Calculated properties

La2ZnIrO6 (P21/c) / r2SCAN / formation energy: -2.49 eV/atom
LiLa12Ag3Ge4S28 (P3) / r2SCANh / formation energy: -1.85 eV/atom
Y3Ir7B2 (R-3m) / r2SCAN / formation energy: -0.80 eV/atom
MgCdZn2S4 (Pc) / r2SCAN+rVV10 / formation energy: -1.09 eV/atom
Sr8PbY3Cu8Nb4O32 (Immm) / r2SCAN / formation energy: -2.48 eV/atom
Nd2CuIn3 (P3m1) / r2SCAN / formation energy: -0.56 eV/atom
Zr48IrSi15 (P1) / r2SCAN / formation energy: -0.59 eV/atom
Nb2S (P4/nmm) / r2SCAN / formation energy: -0.77 eV/atom
V6FeAl (Pm-3) / r2SCAN / formation energy: -0.14 eV/atom
Ba5Bi3O (I4/mcm) / r2SCAN+rVV10 / formation energy: -1.59 eV/atom
WNi4 (I4/m) / r2SCAN / formation energy: -0.06 eV/atom
AsTeSe2 (P1) / r2SCAN+D4 / formation energy: -0.04 eV/atom